{"formula": "InGaZnO4 in the amorphous state", "case": "In atom (bonded to 6 O; 3.58 Å from the defect) at an O vacancy (charge 0; the missing O was bonded to 3 In and 1 Ga; nearest metals In at 1.7 Å, In at 2.2 Å, Ga at 2.2 Å, In at 2.3 Å and Ga at 3.5 Å)", "xc": "HSE06 on r²SCAN geometries", "remark": "such values missed their lab check, which had only other elements; a learned potential made the glass; it may ionize in a larger cell", "C_Q (e²qQ/h) of ¹¹⁵In [MHz]": 253}